[rSCAN] TaTi3Si3Ge [Pm]: density of states within about 0.2 eV of the Fermi energy = 0.544 states/eV per atom
[SevenNet-l3i5 (machine-learned potential)] ScLuTi2O6 [P-3m1], +1.6% biaxial strain in the (10-10) plane: atomic volume = 12.2 Å^3/atom